Simulation summary

(101) face of α-cristobalite (SiO2) bearing 4.9 single silanols (≡Si–OH) per square nanometre, reaction In-O-H* + SiH3(NiPr2) → In-O-SiH3* + HNiPr2 (next cycle's ligand exchange; following O-H* + InMe3 → O-InMe2* + CH4 and then O-InMe2* + H2O → O-InMe(OH)* + CH4 and then O-InMe(OH)* + H2O → O-In(OH)2* + CH4; the grafted In is bonded to one O and one OH of the surface), slab area 1.63 nm² per cell
functional: r2SCAN+rVV10
remark: the starting surface has a lower form
highest occupied level of the slab (before the step, relative to vacuum): -7.62 eV
lowest unoccupied level of the slab (before the step, relative to vacuum): -2.60 eV
change in the cell's outward dipole (at the transition state, from the surface before the step): 0.18 e Å

hydroxylated α-Al2O3(0001) surface with 15.3 nm⁻² of bridging OH, reaction O-H* + (O)2WF4* → (O)3WF3* + HF (later ligand exchange; following O-H* + WF6 → O-WF5* + HF and then O-H* + O-WF5* → (O)2WF4* + HF; the grafted W is bonded to two O and one OH of the surface), slab area 1.37 nm² per cell
functional: r2SCAN+rVV10
highest occupied level of the slab (before the step, relative to vacuum): -6.76 eV
lowest unoccupied level of the slab (before the step, relative to vacuum): -3.55 eV
highest occupied level of the slab (after the step, with any gaseous product gone, relative to vacuum): -6.83 eV
lowest unoccupied level of the slab (after the step, with any gaseous product gone, relative to vacuum): -3.37 eV

slab of Si(110) whose top-layer atoms are each capped with one H, etch step (*Si)Si(OH)3 + H2O(g) + H2O(g) → *SiH + H2O(g) + Si(OH)4(g) (H2O breaking the last Si-Si back bond, with a second H2O as the proton's relay; once the site has reacted with 2 H2O), supercell cross-section 1.25 nm²
functional: r2SCAN+rVV10
remark: its k-points omit Γ, so the gap may be too wide; may include the relief of strain in an etched pit
highest occupied level of the slab (after the step, with any gaseous product gone, relative to vacuum): -5.35 eV
lowest unoccupied level of the slab (after the step, with any gaseous product gone, relative to vacuum): -3.23 eV